Ni2AsO6 (P312) was studied in r2SCAN+U, where its largest atomic moment equals 1.76 μB, its magnetisation equals 0.41 T, its size of the spin polarisation at Fermi level equals 100 % and its lead of parallel spins over the best other order equals 33 meV per magnetic atom.
Co3RhN (Pm-3m) was studied in r2SCAN, where its largest atomic moment equals 1.79 μB, its magnetisation equals 1.44 T, its size of the spin polarisation at Fermi level equals 85 % and its lead of parallel spins over the best other order equals 154 meV per magnetic atom.
Within r2SCAN+U, brownmillerite-type Ca2Cr2O5 is found to have a largest atomic moment of 2.35 μB, a magnetisation of 0.00 T and a lead of parallel spins over the best other order of -39 meV per magnetic atom.
Within r2SCAN, Mn3GeN4 (I-42m) is found to have a largest atomic moment of 3.53 μB, a magnetisation of 0.38 T, a size of the spin polarisation at Fermi level of 100 % and a lead of parallel spins over the best other order of -192 meV per magnetic atom.